Calculated properties

With PBEsol, we obtain for In2GaAlO4 (space group I-4) a m$_e$* of 0.49 m0. With LDA, we obtain for Ga$_2$Al$_3$P$_5$ (space group R3m, rhombohedral) a m$_e$* of 0.34 m0.